First-principles data

ordered Mg₀.₁₂₅Zn₀.₈₇₅Se (F-43m, #216), Sb(Se) center, ordered alloy, 16e Wyckoff site, 4-fold Zn coordination, average bond length 2.47 Å by HSE06 -> nearest-neighbor Sb-Zn distance (charge state -1) 2.52 Å, antimony displacement from the lattice site in the -1 charge state 0.01 Å